Computed values

formula	space group	system	functional	remark	result
cubic perovskite KMgF3	-	-	GGA-PBE	doubtful	harmonic mean of the directional hole effective masses 2.625 m_e
SiO2	Pna21	(001) plane strained biaxially by -1.5%	PBE+D3(BJ)	doubtful	harmonic mean of the directional hole effective masses 3.972 m_e
BePdF6	R-3	-2.4% biaxial strain in the (0001) plane	GGA-PBE	-	harmonic mean of the directional hole effective masses 3.295 m_e; E(ε) − E(0) 4.480 meV atom⁻¹; mean in-plane normal stress in the tension-positive convention -2.237 GPa
Hf2ZrSnO8	Pmm2	-	GGA-PBE	doubtful	harmonic mean of the directional hole effective masses 1.501 m_e
Cs2Se3	Cmc21	-	DFT-LDA	-	harmonic mean of the directional hole effective masses 1.206 m_e
HfSiC2	P3m1	+3% biaxial strain in the (0001) plane, other dimensions held	GGA-PBE	doubtful	harmonic mean of the directional hole effective masses 1.966 m_e; E(ε) − E(0) 26.50 meV atom⁻¹
calcite LuBO3	-	(0001) plane strained biaxially by -2%	PBE+D3(BJ)	-	harmonic mean of the directional hole effective masses 1.302 m_e; E(ε) − E(0) 8.213 meV atom⁻¹; mean in-plane normal stress in the tension-positive convention -5.689 GPa
MgMnSe2	P-4m2	-	GGA-PBE	doubtful	harmonic mean of the directional hole effective masses 1.364 m_e
NaLaHfSnO6	I-4	+1.6% uniaxial strain along [110]	MS2	doubtful	harmonic mean of the directional hole effective masses 1.790 m_e
W3MoSe8	Imm2	-	GFN1-xTB (tight binding)	-	harmonic mean of the directional hole effective masses 0.765 m_e
ordered Sb2Se1.5Te1.5	-	two-dimensional (2D) nanosheet, in-plane ε_xx = ε_yy = +4.5%	GGA-PBEsol	doubtful: the gap is so narrow that the bands may be inverted	harmonic mean of the directional hole effective masses 0.495 m_e
Mg3CdZn2Te6	P3m1	-	r2SCAN meta-GGA	-	harmonic mean of the directional hole effective masses 0.399 m_e